DFT results

- hexagonal InPtLa (P-62m): anisotropic Eliashberg theory in PBEsol anisotropic Eliashberg T_c 0.5 K
- LuRh3 (Pm-3m): DFT-PBEsol E_form -0.51 eV atom⁻¹
- GaONCl4 (P1): r2SCAN+D4 magnetic moment per atom 0.00 μB per atom
- rhombohedral NaTaO3 (sodium tantalate) (R3c): DFT-r2SCAN hydrostatic piezoelectric coefficient d_h 13.6 pC/N, algebraically smallest principal piezoelectric strain constant under a polar-axis field -5.7 pC/N, maximum shear piezoelectric coefficient 45.9 pC/N, maximum thickness-shear electromechanical coupling coefficient k² 15.6 %
- KScTe2 (R-3m): r2SCAN, of the electrons alone index of refraction 2.649, n_max − n_min 0.600
- rhombohedral Al6GaAg (R-3m): DFT-r2SCAN mass density 4.35 g cm⁻³, signed distance to the hull of all other phases (positive above) 31 meV per atom, cohesive energy (E_coh) 3.39 eV atom⁻¹, density of states at the Fermi level 0.36 per eV per atom
- tetragonal CdNaP (P4/nmm): DFT-HSE06 magnetic moment per atom 0.00 μB per atom
- Li2Si2O5 (Ccc2): r2SCAN+rVV10 theoretical band gap E_g 5.88 eV
- orthorhombic K2Se5 (potassium pentaselenide) (Cmcm): r2SCAN+rVV10 mass density 4.00 g cm⁻³, signed distance to the hull of all other phases (positive above) -12 meV per atom, cohesive energy (E_coh) 2.89 eV atom⁻¹
- Li2GeI4 (Fmm2): DFT-r2SCAN maximum longitudinal piezoelectric stress coefficient 0.69 C m⁻², maximum longitudinal piezoelectric coefficient d_33 28.4 pC/N, g_33,max 133.1 mV m/N, maximum shear piezoelectric coefficient 60.5 pC/N, hydrostatic piezoelectric coefficient d_h 19.4 pC/N, highest piezoelectric coupling k² for thickness-longitudinal vibration 7.6 %
- monoclinic BiZn4K4P3 (Cm): r2SCAN+rVV10 mass density 3.81 g cm⁻³, cohesive energy (E_coh) 2.46 eV atom⁻¹
- DyTl2In2 (Cmmm): DFT-r2SCAN E_form -0.31 eV atom⁻¹